First-principles data

With GGA-PBE, we obtain for Pt10Cd2AsP (I4/mmm) a formation energy of -0.3 eV atom⁻¹.

With GGA-PBEsol, we obtain for rhombohedral InBP2 (No. 160) (remark: doubtful: it includes the strain energy of another functional's geometry) a formation energy of 0.2 eV atom⁻¹.